First-principles data

## β-ZrF4(100), top Zr atom (originally bonded to 6 F) carrying 1 PEt3, 1.54 nm² cell
r2SCAN+rVV10 results
Bader charge of the Zr atom: 2.77 e
total Bader charge of the ligands: 0.29 e
outward displacement of the Zr atom: 0.07 Å
length of the Zr atom's shortest bond to the surface: 2.08 Å
number of the Zr atom's remaining bonds to the surface: 5